Sr2Mg12Sn7 in P-6, temperature: 300 by Boltzmann equation in PET-MAD, on a structure that the potential relaxed and DFT didn't -> coherence fraction κC/κL at 300 K (MLIP, BTE) 18 %, Γ_4ph/Γ_total of heat-carrying modes (300 K, BTE, ML potential) 10 %, MFP below which phonons contribute 50% of κ_lat at 300 K (ML potential, BTE) 14.7 nm, lattice thermal conductivity along the a axis at 300 K from the Boltzmann transport equation with a machine learning interatomic potential 0.89 W/(m K), phononic thermal conductivity κph parallel to the crystallographic b axis at 300 K from the BTE with a machine learning potential (MLP) 0.89 W/(m K), lattice thermal conductivity κL in the c direction at 300 K from the phonon BTE with a machine learning interatomic potential 1.58 W/(m K)
AgBa2PF2 in P63/mmc by an independent-particle absorption spectrum (r2SCAN, shifted to HSE06's gap) -> photon energy at α = 1 × 10⁴ cm⁻¹ 1.90 eV, ion-clamped dielectric constant within the independent-particle approximation (IPA) 5.81, polarization anisotropy of the absorption onset 1.37 eV, calculated absorption onset relative to the band gap 0.27 eV
LaBi2O6 in P-31m by DFT (r2SCAN) -> E_f -1.70 eV atom⁻¹
PdAgAl4 in P4/mmm by DFT (r2SCAN) -> lowest principal plasma energy 7.77 eV, solar absorptivity of a planar surface 23 %, negative of the ratio of the real to the imaginary part of the permittivity at 633 nm 3.09, reflectance (633 nm) 83 %, light transmittance τv of a layer of thickness 10 nm under daylight illumination 63 %
RbLuS2 in R-3m by r2SCAN, of the electrons alone, at long wavelengths -> n 2.128, birefringence 0.212
cubic Na3PS4 by G₀W₀@r2SCAN -> calculated Eg,dir − Eg (G0W0, no excitonic effects) 0.00 eV
RbBiS2 in C2/c by r2SCAN+rVV10 -> magnetic moment per atom 0.00 μB per atom
GeSe in Pnma by r2SCAN+D4 -> density 5.22 g/cc, signed distance to the hull of all other phases (positive above) 22 meV atom⁻¹ [measured: GeSe (orthorhombic, Pnma): density = 5.52 g/cm³]
CuAuBi2 in P-3m1 by DFT (r2SCAN) -> density 11.99 g/cc, signed distance to the hull of all other phases (positive above) 72 meV atom⁻¹, DOS at EF 0.41 per eV per atom
CsScO2 in P63/mmc, carriers: electrons by PBEsol, with HSE06's band energies -> acoustic-mode share of the resistance to electron transport, to the nearest 5 percent 5 %, n-type density-of-states effective mass from HSE06 bands 1.16 m_0
NaCu4S4 in P-3m1 by r2SCAN+rVV10 -> volume per atom 16.4 Å³ per atom
HgMnS2 in P-4m2 by r2SCAN+rVV10 -> electron DOS mass 0.24 m_0, m*e along the lightest axis 0.24 m_0, largest principal value of the conduction-band effective mass tensor 0.26 m_0, energy separation to the next conduction band at the CBM 1.68 eV, hole density-of-states effective mass 6.96 m_0, hole effective mass in the lightest direction 2.17 m_0